Calculated properties

amorphous In-Ga-Zn-O (In:Ga:Zn = 2:3:1), O atom (bonded to 1 In and 3 Ga; 3.94 Å from the defect) at interstitial H (charge -1; as a hydroxyl; nearest metals Ga at 2.3 Å, In at 2.7 Å, In at 2.8 Å, In at 3.1 Å and Ga at 3.2 Å); HSE06 on r2SCAN geometries (remark: such values missed their lab check; a learned potential made the glass; it may ionize in a larger cell; metals trap two of the electrons, and in HSE06 such forms are almost never as stable as charge +1); ¹⁷O QCC (C_Q) 2.94 MHz